Relaxed structures from a DFT study of the O vacancy at the threading mixed (a+c) dislocation in ZnO (P63mc)

They can include metastable forms and reference structures, such as a clean host or a free molecule. Learned potentials proposed many of the starting structures, and made any amorphous part.

The defect in the dipole's cell (O335Zn336, charge +2), relaxed in r2SCAN:
671
Lattice="19.4025 -19.5811 2.2742 19.1206 19.5811 -3.3933 0 0 10.4225" pbc="T T T"
O 21.897 9.299 -1.966
O 17.094 12.101 -2.012
O 23.549 12.13 -2.001
O 20.341 12.103 -1.937
O 15.586 14.989 -1.944
Zn 28.346 7.529 -1.752
O 18.882 14.913 -1.828
O 22.124 14.93 -1.831
Zn 13.817 10.259 -1.655
Zn 26.72 10.274 -1.617
O 17.637 17.718 -1.613
O 20.855 17.714 -1.617
Zn 15.463 13.055 -1.455
Zn 25.153 7.499 -1.418
Zn 17.022 10.199 -1.428
Zn 23.511 10.268 -1.395
Zn 25.175 13.072 -1.418
Zn 26.886 4.76 -1.336
Zn 18.694 7.411 -1.314
Zn 21.951 7.459 -1.279
Zn 20.278 10.226 -1.335
Zn 18.714 13.009 -1.306
Zn 21.956 13.042 -1.294
Zn 17.253 15.81 -1.18
Zn 20.518 4.665 -1.1
Zn 23.738 4.692 -1.126
Zn 20.514 15.821 -1.135
Zn 35.731 0.881 -0.955
Zn 32.526 1.223 -0.919
Zn 28.87 2.135 -0.949
Zn 19.269 18.613 -0.897
Zn 19.362 1.902 -0.821
Zn 22.558 1.908 -0.809
Zn 25.742 1.941 -0.847
Zn 30.578 -0.507 -0.581
O 32.939 4.799 -0.641
Zn 21.327 -0.888 -0.476
Zn 24.511 -0.88 -0.471
O 11.653 1.882 -0.55
Zn 27.622 -0.778 -0.404
Zn 34.591 3.721 -0.403
O 7.21 4.698 -0.3
Zn 13.012 0.556 -0.236
O 31.689 -4.426 -0.072
Zn 26.58 -3.669 -0.12
O 10.549 4.615 -0.138
O 9.026 7.465 -0.089
Zn 3.636 0.916 0.016
Zn 6.839 0.932 -0.006
Zn 10.025 0.876 -0.02
Zn 17.037 -3.742 0.139
Zn 29.87 -3.647 0.112
O 29.862 4.805 0.065
O 10.694 10.303 0.066
Zn 28.373 -6.481 0.19
Zn 5.576 3.727 0.232
O 12.306 7.372 0.165
O 28.258 7.552 0.212
Zn 8.829 3.706 0.293
O 13.961 4.393 0.342
O 13.865 10.293 0.34
Zn 7.358 6.527 0.427
O 26.653 10.309 0.351
Zn 31.622 -6.378 0.502
Zn 12.126 3.561 0.502
Zn 31.589 4.118 0.463
O 15.472 7.35 0.48
O 25.117 7.492 0.549
O 15.496 13.102 0.534
O 12.35 -4.714 0.625
O 26.857 4.716 0.63
Zn 10.593 6.451 0.597
Zn 29.934 6.688 0.646
O 17.051 10.223 0.559
O 20.276 10.241 0.644
O 23.477 10.289 0.579
O 25.112 13.124 0.555
Zn 15.583 -6.563 0.677
O 33.825 -1.744 0.678
O 18.72 7.399 0.672
O 21.95 7.445 0.697
O 18.712 13.05 0.677
O 21.922 13.085 0.683
O 10.742 -7.475 0.791
O 17.256 4.541 0.77
O 23.753 4.647 0.849
Zn 12.233 9.254 0.799
Zn 28.327 9.417 0.817
O 17.255 15.875 0.809
O 20.48 15.882 0.848
Zn 33.336 -3.675 0.915
O 20.541 4.618 0.885
Zn 13.827 6.308 0.931
Zn 14.051 -3.903 1.031
O 35.728 0.988 1.03
O 32.571 1.339 1.039
O 28.988 1.993 1.007
Zn 13.804 12.168 0.979
O 25.82 1.861 1.133
Zn 26.768 6.618 1.099
Zn 15.402 9.246 1.072
Zn 25.117 9.366 1.128
O 19.228 18.683 1.082
O 7.585 -7.455 1.175
Zn 12.424 -6.572 1.209
O 9.292 -4.679 1.193
O 16.177 1.71 1.172
O 19.392 1.827 1.165
O 22.606 1.848 1.174
Zn 28.484 3.876 1.213
Zn 17.078 6.46 1.25
Zn 18.656 9.288 1.246
Zn 17.071 12.086 1.208
Zn 23.559 12.138 1.238
Zn 15.585 3.614 1.347
Zn 23.576 6.547 1.332
Zn 21.906 9.327 1.269
Zn 20.334 12.098 1.294
Zn 15.575 14.923 1.261
Zn 10.816 -9.318 1.399
Zn 35.506 -0.94 1.427
O 30.612 -0.588 1.399
Zn 20.345 6.522 1.375
Zn 18.877 14.874 1.395
Zn 22.116 14.908 1.401
O 6.19 -4.627 1.453
O 11.326 -1.942 1.497
O 14.923 -1.389 1.535
O 21.356 -0.958 1.507
O 24.558 -0.947 1.508
Zn 25.364 3.755 1.513
O 8.157 -1.817 1.637
O 18.131 -1.024 1.553
O 27.684 -0.891 1.553
Zn 32.544 -0.619 1.559
Zn 18.903 3.721 1.554
Zn 22.161 3.74 1.595
O 34.521 3.857 1.551
Zn 17.66 17.642 1.617
Zn 20.85 17.673 1.612
Zn 9.245 -6.56 1.69
Zn 10.943 -3.83 1.746
O 4.949 -1.829 1.733
O 12.973 0.587 1.72
O 23.373 -3.743 1.804
Zn 30.758 1.693 1.819
O 23.338 -14.89 1.949
O 20.153 -3.755 1.863
O 26.636 -3.723 1.873
Zn 17.83 0.902 1.921
Zn 21.003 0.95 1.909
Zn 24.217 0.966 1.9
Zn 27.469 1.057 1.883
Zn 34.229 1.954 1.874
O 20.113 -14.9 2.034
O 21.916 -6.543 2.037
O 25.158 -6.529 2.024
O 3.655 0.96 1.996
O 6.867 0.985 1.973
O 10.045 0.955 1.952
O 21.892 -12.12 2.108
O 25.14 -12.105 2.077
O 23.572 -9.325 2.1
O 26.832 -9.312 2.148
O 16.978 -3.882 2.1
Zn 7.816 -3.706 2.07
O 29.927 -3.664 2.121
Zn 29.271 -1.828 2.149
Zn 14.856 0.626 2.088
O 20.344 -9.344 2.206
O 18.707 -6.586 2.223
O 28.419 -6.492 2.177
Zn 4.621 -3.717 2.214
Zn 22.953 -1.85 2.233
O 5.598 3.778 2.216
Zn 19.829 -18.7 2.342
O 16.949 -14.853 2.258
O 18.684 -12.101 2.287
Zn 19.767 -1.857 2.274
Zn 26.122 -1.842 2.287
Zn 13.044 -1.449 2.322
Zn 9.82 -0.971 2.326
O 31.388 3.712 2.295
O 8.871 3.779 2.282
Zn 16.585 -1.973 2.361
Zn 6.577 -0.919 2.41
O 7.379 6.574 2.409
Zn 21.754 -15.885 2.538
O 17.127 -9.322 2.481
O 31.674 -6.341 2.501
Zn 21.773 -4.647 2.533
Zn 24.985 -4.634 2.523
Zn 3.354 -0.938 2.464
O 12.209 3.671 2.505
O 15.5 -12.06 2.629
O 15.497 -6.543 2.641
Zn 33.086 4.68 2.611
O 10.634 6.496 2.584
O 29.858 6.556 2.61
Zn 18.572 -15.913 2.673
Zn 23.528 -13.066 2.672
Zn 25.195 -10.251 2.734
Zn 23.539 -7.448 2.682
Zn 26.766 -7.434 2.733
Zn 18.64 -4.688 2.703
Zn 28.247 -4.599 2.68
Zn 11.73 1.735 2.669
Zn 2.063 1.849 2.727
Zn 5.271 1.879 2.69
Zn 8.485 1.87 2.698
Zn 20.321 -13.083 2.773
Zn 21.982 -10.272 2.77
Zn 28.435 -10.25 2.84
Zn 20.356 -7.473 2.792
O 12.273 9.27 2.794
O 28.259 9.34 2.782
O 13.925 -9.299 2.905
Zn 30.03 -7.391 2.938
O 13.854 -3.665 2.889
O 33.391 -3.582 2.917
Zn 7.23 4.667 2.925
O 13.882 6.313 2.934
Zn 17.154 -13.05 3.029
Zn 18.786 -10.259 2.96
O 13.851 12.181 2.98
O 12.317 -12.039 3.123
Zn 17.175 -7.456 3.084
Zn 31.597 -4.45 3.104
Zn 10.531 4.568 3.073
O 26.705 6.524 3.068
Zn 9.001 7.453 3.13
O 15.441 9.236 3.067
O 25.081 9.319 3.097
O 12.334 -6.499 3.177
Zn 15.509 -4.653 3.187
O 28.378 3.705 3.184
O 17.115 6.423 3.239
O 18.674 9.272 3.23
O 21.898 9.298 3.245
O 17.095 12.1 3.199
O 23.55 12.129 3.21
Zn 15.607 -10.218 3.315
Zn 30.038 4.747 3.299
O 23.546 6.482 3.306
Zn 10.65 10.295 3.28
O 20.343 12.102 3.274
O 15.589 14.986 3.262
O 10.732 -9.271 3.366
O 35.474 -0.873 3.403
O 15.653 3.538 3.353
O 20.347 6.475 3.355
Zn 12.241 7.353 3.373
O 18.886 14.909 3.382
O 22.126 14.928 3.38
Zn 14.015 -12.937 3.492
Zn 14.008 -7.448 3.547
O 32.572 -0.52 3.535
O 18.919 3.654 3.544
O 25.31 3.657 3.487
Zn 13.844 4.387 3.522
Zn 28.349 7.519 3.453
O 22.141 3.664 3.576
Zn 13.816 10.26 3.556
Zn 26.722 10.271 3.594
O 17.644 17.704 3.604
O 20.858 17.712 3.595
O 9.159 -6.494 3.658
O 10.804 -3.698 3.71
Zn 15.413 7.336 3.693
Zn 12.412 -10.184 3.772
O 30.657 1.388 3.785
Zn 25.153 7.498 3.794
Zn 17.022 10.197 3.783
Zn 23.512 10.267 3.817
Zn 15.464 13.052 3.756
Zn 25.177 13.07 3.793
Zn 12.512 -4.662 3.873
Zn 33.86 -1.898 3.888
Zn 30.709 -0.549 3.87
O 17.8 0.831 3.898
O 20.977 0.871 3.889
O 24.182 0.88 3.882
O 27.418 0.93 3.869
O 34.208 2.104 3.859
Zn 26.888 4.762 3.878
Zn 18.695 7.41 3.897
Zn 21.951 7.458 3.932
Zn 20.279 10.224 3.876
Zn 18.715 13.005 3.907
Zn 21.958 13.041 3.918
Zn 10.839 -7.428 4.037
O 7.725 -3.627 4.042
O 14.781 0.572 4.048
Zn 17.216 4.594 3.979
Zn 17.255 15.796 4.035
Zn 20.52 4.664 4.111
Zn 23.742 4.69 4.085
Zn 20.515 15.818 4.076
O 4.559 -3.652 4.191
O 22.954 -1.91 4.214
Zn 35.745 0.89 4.245
O 19.836 -18.644 4.323
O 16.599 -2.097 4.338
O 19.739 -1.927 4.253
O 26.19 -1.887 4.271
O 29.429 -1.802 4.326
O 12.966 -1.323 4.286
O 9.73 -0.88 4.312
Zn 28.926 2.129 4.256
Zn 19.275 18.608 4.319
Zn 7.625 -7.436 4.421
Zn 9.325 -4.705 4.441
O 3.297 -0.872 4.443
O 6.503 -0.844 4.391
Zn 32.548 1.322 4.356
Zn 16.159 1.845 4.381
Zn 19.368 1.901 4.39
Zn 22.571 1.908 4.4
Zn 25.771 1.936 4.358
O 21.76 -15.837 4.518
O 21.733 -4.682 4.51
O 24.989 -4.654 4.51
O 18.555 -15.845 4.647
O 23.529 -13.025 4.649
O 32.958 4.843 4.556
O 20.296 -13.043 4.747
O 21.958 -10.249 4.744
O 25.202 -10.221 4.714
O 23.526 -7.447 4.66
O 26.795 -7.415 4.719
O 18.553 -4.747 4.67
Zn 6.188 -4.645 4.694
O 28.31 -4.582 4.678
Zn 11.248 -2.068 4.739
Zn 21.339 -0.887 4.734
Zn 24.541 -0.874 4.73
O 2.006 1.906 4.705
O 5.224 1.936 4.669
O 8.447 1.938 4.677
O 11.655 1.881 4.661
O 28.466 -10.221 4.828
O 20.301 -7.481 4.762
Zn 14.896 -1.304 4.769
Zn 18.117 -0.913 4.775
Zn 27.75 -0.809 4.754
Zn 34.621 3.792 4.797
O 18.729 -10.246 4.929
O 30.083 -7.374 4.937
Zn 8.123 -1.87 4.868
O 7.213 4.698 4.911
O 17.095 -13.004 4.995
Zn 23.344 -3.683 5.03
Zn 4.929 -1.866 4.965
Zn 13.015 0.556 4.976
Zn 18.275 -17.743 5.101
O 17.081 -7.495 5.051
O 15.355 -4.761 5.143
O 31.685 -4.424 5.132
Zn 20.149 -3.675 5.096
Zn 26.587 -3.669 5.096
O 10.55 4.614 5.073
O 9.027 7.464 5.122
Zn 23.386 -14.92 5.182
Zn 3.642 0.915 5.228
Zn 6.843 0.931 5.205
Zn 10.027 0.876 5.191
Zn 20.196 -14.932 5.274
Zn 21.934 -12.121 5.346
Zn 25.149 -12.108 5.307
O 15.514 -10.252 5.279
Zn 23.578 -9.302 5.335
Zn 21.918 -6.492 5.272
Zn 25.135 -6.488 5.253
Zn 17.038 -3.742 5.35
Zn 29.892 -3.57 5.298
O 29.847 4.816 5.271
O 10.696 10.298 5.277
Zn 20.383 -9.316 5.448
Zn 26.812 -9.297 5.373
Zn 28.384 -6.462 5.377
Zn 5.58 3.727 5.443
O 12.307 7.37 5.375
O 28.245 7.56 5.419
Zn 17.083 -14.886 5.502
O 13.895 -13.026 5.452
Zn 18.763 -12.106 5.529
O 13.899 -7.503 5.512
Zn 18.742 -6.529 5.467
Zn 8.83 3.705 5.504
O 13.961 4.392 5.553
Zn 7.359 6.527 5.639
O 13.865 10.293 5.551
O 26.649 10.312 5.561
O 12.32 -10.25 5.737
Zn 17.194 -9.326 5.726
Zn 31.616 -6.372 5.709
Zn 12.127 3.56 5.713
Zn 31.6 4.243 5.674
O 15.472 7.351 5.691
O 15.497 13.103 5.745
O 12.346 -4.719 5.835
O 26.859 4.712 5.846
Zn 10.594 6.45 5.808
Zn 29.921 6.705 5.847
O 25.116 7.491 5.762
O 17.051 10.224 5.771
O 23.475 10.29 5.79
O 25.11 13.127 5.766
Zn 15.593 -12.103 5.875
Zn 15.584 -6.568 5.888
O 33.79 -1.761 5.894
O 18.72 7.4 5.883
O 21.949 7.446 5.908
O 20.275 10.243 5.856
O 18.71 13.055 5.89
O 21.921 13.087 5.894
O 10.742 -7.479 6.002
O 17.257 4.542 5.981
Zn 12.235 9.25 6.011
Zn 28.323 9.422 6.028
O 17.248 15.882 6.023
Zn 14.01 -9.335 6.149
Zn 33.327 -3.701 6.112
O 20.542 4.619 6.096
O 23.755 4.646 6.06
Zn 13.828 6.307 6.142
O 20.477 15.885 6.058
Zn 14.049 -3.917 6.239
O 35.708 0.968 6.235
O 29.043 1.963 6.231
Zn 13.806 12.168 6.188
O 32.453 1.21 6.343
O 25.839 1.857 6.343
Zn 26.766 6.617 6.313
Zn 15.403 9.246 6.283
Zn 25.116 9.366 6.338
O 19.197 18.682 6.296
Zn 12.424 -12.079 6.369
O 7.585 -7.457 6.386
Zn 12.423 -6.577 6.421
O 9.292 -4.68 6.404
O 16.179 1.712 6.382
O 19.395 1.828 6.377
O 22.613 1.85 6.384
Zn 28.485 3.862 6.406
Zn 17.07 12.088 6.42
Zn 23.557 12.14 6.449
Zn 17.078 6.461 6.461
Zn 23.575 6.547 6.543
Zn 18.656 9.289 6.458
Zn 21.905 9.329 6.48
Zn 20.332 12.102 6.505
Zn 15.573 14.924 6.478
Zn 10.816 -9.322 6.61
Zn 35.517 -0.964 6.628
Zn 15.586 3.615 6.557
Zn 20.345 6.522 6.586
Zn 18.872 14.882 6.608
Zn 22.112 14.911 6.613
O 6.191 -4.629 6.664
O 11.328 -1.944 6.709
O 14.929 -1.381 6.748
O 21.368 -0.955 6.717
O 24.58 -0.933 6.712
Zn 25.364 3.752 6.72
O 8.158 -1.818 6.848
O 18.139 -1.022 6.763
O 27.814 -0.897 6.751
Zn 18.903 3.722 6.765
Zn 22.161 3.741 6.805
O 34.497 3.84 6.754
Zn 17.61 17.658 6.828
Zn 20.831 17.678 6.824
Zn 9.246 -6.561 6.901
O 4.95 -1.83 6.945
Zn 32.66 -0.626 6.888
O 12.973 0.587 6.931
Zn 10.944 -3.832 6.958
O 23.389 -3.734 7.015
Zn 34.218 1.942 7.049
O 18.206 -17.675 7.079
O 20.161 -3.751 7.075
O 26.672 -3.703 7.096
Zn 17.832 0.904 7.131
Zn 21.008 0.952 7.118
Zn 24.225 0.977 7.111
Zn 27.485 1.054 7.08
O 20.127 -14.893 7.246
O 23.344 -14.888 7.16
O 21.924 -6.535 7.247
O 25.169 -6.516 7.236
O 3.653 0.959 7.209
O 6.866 0.985 7.184
O 10.045 0.955 7.163
Zn 30.761 1.888 7.156
O 21.899 -12.114 7.319
O 25.143 -12.104 7.288
O 23.577 -9.318 7.312
O 16.982 -3.879 7.311
Zn 7.817 -3.707 7.281
O 29.955 -3.632 7.321
Zn 14.857 0.629 7.301
O 20.353 -9.334 7.417
O 26.833 -9.314 7.357
O 18.713 -6.58 7.433
O 28.43 -6.515 7.369
Zn 4.622 -3.718 7.426
Zn 22.969 -1.842 7.442
O 5.596 3.778 7.428
O 16.988 -14.818 7.467
O 18.701 -12.085 7.496
Zn 19.776 -1.853 7.484
Zn 26.139 -1.813 7.462
Zn 13.049 -1.453 7.532
Zn 9.821 -0.972 7.537
O 8.87 3.779 7.494
O 31.391 3.768 7.499
Zn 19.839 -18.7 7.553
Zn 16.591 -1.969 7.571
Zn 6.579 -0.92 7.622
O 7.378 6.573 7.621
O 17.135 -9.31 7.691
O 31.67 -6.34 7.712
Zn 21.785 -4.638 7.744
Zn 25.002 -4.62 7.738
Zn 29.046 -1.991 7.667
Zn 3.356 -0.94 7.677
O 12.209 3.671 7.717
Zn 21.762 -15.884 7.751
O 15.519 -12.038 7.838
Zn 33.116 4.698 7.849
O 10.634 6.496 7.795
O 29.854 6.576 7.812
Zn 18.588 -15.905 7.885
Zn 23.532 -13.065 7.883
Zn 25.196 -10.251 7.945
Zn 23.548 -7.44 7.892
Zn 26.768 -7.44 7.944
O 15.499 -6.537 7.853
Zn 18.646 -4.681 7.914
Zn 28.259 -4.653 7.879
Zn 11.73 1.735 7.881
Zn 2.059 1.846 7.938
Zn 5.27 1.879 7.902
Zn 8.485 1.869 7.909
Zn 20.329 -13.077 7.984
Zn 21.988 -10.265 7.981
Zn 20.364 -7.464 8.003
O 12.274 9.269 8.006
O 28.258 9.346 7.993
Zn 28.436 -10.253 8.052
O 13.925 -9.293 8.115
O 13.853 -3.662 8.094
O 33.394 -3.595 8.115
Zn 7.229 4.665 8.137
O 13.881 6.313 8.145
Zn 17.173 -13.022 8.247
Zn 18.794 -10.244 8.173
Zn 30.038 -7.403 8.157
O 13.854 12.179 8.188
O 12.315 -12.03 8.337
Zn 17.18 -7.445 8.296
Zn 31.616 -4.456 8.331
Zn 10.531 4.567 8.285
O 26.707 6.526 8.282
Zn 9 7.451 8.342
O 15.442 9.236 8.278
O 25.08 9.32 8.308
O 12.334 -6.496 8.389
Zn 15.511 -4.646 8.398
O 28.384 3.709 8.376
O 18.674 9.273 8.442
Zn 15.614 -10.197 8.526
Zn 30.018 4.788 8.531
O 17.115 6.424 8.45
O 23.545 6.483 8.517
Zn 10.65 10.291 8.494
O 10.729 -9.266 8.577
O 35.388 -0.874 8.601
O 15.652 3.539 8.564
O 20.346 6.475 8.566
Zn 12.241 7.352 8.585
Zn 14.03 -12.894 8.699
O 32.278 -0.702 8.746
O 25.306 3.659 8.694
Zn 13.843 4.387 8.733
Zn 14.01 -7.442 8.758
O 18.917 3.654 8.754
O 22.138 3.664 8.786
O 9.158 -6.492 8.869
O 10.803 -3.698 8.921
Zn 15.413 7.336 8.904
Zn 12.411 -10.173 8.983
O 30.594 1.329 9.029
O 34.175 2.047 9.016
Zn 12.514 -4.658 9.086
Zn 33.78 -1.909 9.126
O 17.795 0.831 9.108
O 20.968 0.869 9.098
O 24.164 0.874 9.091
O 27.373 0.926 9.056
Zn 10.838 -7.424 9.249
Zn 17.214 4.595 9.191
O 7.724 -3.626 9.253
O 14.778 0.575 9.261
O 4.557 -3.651 9.402
O 22.934 -1.918 9.421
O 26.138 -1.903 9.441
O 19.828 -18.648 9.536
O 16.596 -2.098 9.548
O 19.731 -1.93 9.463
O 12.964 -1.322 9.496
O 9.728 -0.879 9.523
Zn 7.623 -7.433 9.632
O 29.267 -1.88 9.577
O 6.498 -0.843 9.602
Zn 16.157 1.846 9.593
O 21.755 -15.839 9.731
Zn 9.324 -4.704 9.652
O 21.728 -4.687 9.72
O 24.981 -4.66 9.719
O 3.285 -0.872 9.656
O 18.543 -15.855 9.862
O 23.525 -13.028 9.861
O 25.199 -10.225 9.925
O 23.523 -7.45 9.87
O 26.789 -7.425 9.929
O 18.55 -4.749 9.881
Zn 6.186 -4.643 9.905
O 28.289 -4.622 9.868
O 1.997 1.905 9.916
O 5.219 1.936 9.881
O 8.445 1.938 9.889
O 20.29 -13.048 9.959
O 21.955 -10.252 9.955
O 28.465 -10.222 10.039
O 20.298 -7.484 9.973
Zn 11.246 -2.067 9.95
Zn 14.894 -1.303 9.978
Zn 18.112 -0.913 9.987
O 18.725 -10.252 10.142
Zn 8.119 -1.868 10.079
O 17.087 -13.018 10.213
O 30.081 -7.375 10.155
Zn 23.339 -3.686 10.242
Zn 4.921 -1.864 10.176
Zn 18.263 -17.754 10.31
O 17.078 -7.495 10.263
Zn 20.147 -3.677 10.307
Zn 23.383 -14.922 10.394
O 15.351 -4.757 10.353
Zn 20.187 -14.938 10.484
Zn 25.146 -12.112 10.519
O 15.512 -10.252 10.49
Zn 23.576 -9.304 10.545
Zn 21.916 -6.495 10.483
Zn 25.132 -6.492 10.464
Zn 21.929 -12.124 10.557
Zn 26.809 -9.304 10.586
Zn 17.071 -14.901 10.718
O 13.892 -13.025 10.658
Zn 18.757 -12.112 10.743
Zn 20.379 -9.319 10.659
O 13.899 -7.5 10.722
Zn 18.741 -6.53 10.679
O 12.321 -10.243 10.947
Zn 17.193 -9.325 10.939
Zn 15.592 -12.099 11.091
Zn 14.012 -9.33 11.362
Zn 12.426 -12.07 11.581
O 18.189 -17.685 12.286
